First-principles data

In-Ga-O in the amorphous phase (In:Ga at. ratio 2:1), Ga atom (bonded to 5 O; 3.44 Å from the defect) at interstitial H (charge +1; as a hydroxyl; nearest metals Ga at 2.5 Å, Ga at 2.6 Å, In at 2.7 Å, In at 2.8 Å and In at 2.9 Å); DFT (r2SCAN) (remark: such values missed their lab check; a learned potential made the glass); quadrupole coupling C_Q of ⁷¹Ga: -19.4 MHz; field-gradient asymmetry η: 0.80